{"formula": "α-cristobalite SiO2(101) slab bearing 4.9 single silanols (≡Si-OH) per square nanometer of surface", "case": "band of the rock of CH3 bonded to Si (the 3rd highest in wavenumber of 3 such; one mode per cell) at the reacting site before the step O-SiMe3* + MgCp2 → O-Mg(C5H5)* + Si(C5H5)Me3 (earlier: SiMe3(NMe2) binds at O-H and loses NMe2 as HNMe2), cell area 1.6 nm²", "xc": "rev-vdW-DF2", "remark": "such values missed their lab check in r2SCAN+rVV10; less sure, as it couples to atoms that were held", "harmonic wavenumber [1/cm]": 659}